DFT results

amorphous InGaZnO4 (cooled at 3 K/ps), Zn atom (bonded to 5 O at 1.91 to 2.45 Å), defect-free, quenched sample 1
functional: HSE06 on r2SCAN geometries
remark: such values missed their lab check; a learned potential made the glass; the sign means little, as η is near 1
C_Q(⁶⁷Zn): -19.3 MHz